DFT results

| Formula | Symmetry | System | Method | Mean distance to the nearest neighbour [Å] | Shortest distance from Pd to its first shell of neighbours [Å] | Longest distance from Pd to its first shell of neighbours [Å] |
|---|---|---|---|---|---|---|
| PdCu<sub>8</sub> | I4/mmm, No. 139 | under uniaxial strain of +2.4% in the [001] direction, other dimensions fixed | r2SCAN meta-GGA | 2.523 | 2.591 | 2.623 |